| Formula | Symmetry | Theory | Average volume per atom [Å3/atom] |
|---|---|---|---|
| MgSn2F10·2H2O | P-1 | r2SCAN+rVV10 | 10.8 |
| Ba2Rb2S2Se | R-3m | HSE | 35.9 |
| S4SiZr | C2/m | r²SCAN | 24.3 |
| AgAl3Ga2Ti2 | Pmmm | r²SCAN | 15.6 |
| Na2O9Si4 | P-1 | r2SCAN+rVV10 | 13.4 |
| N4ThZr2 | Cmcm | r²SCAN | 13.6 |
| AgCu2O4 | P21/c | r²SCAN | 11.4 |
| CuPt-type GaInP2 | - | r2SCAN+rVV10 | 22.8 |